Simulation summary

Crystal, Theory, Remark, Thermochemical threshold E_th(0 K) [eV]
gas-phase electron-impact dissociative ionization e + PO2(OH) → PO(OH)⁺ + O + 2e, r2SCAN-D4//ωB97X-D3(BJ), not checked against measurements, 15.77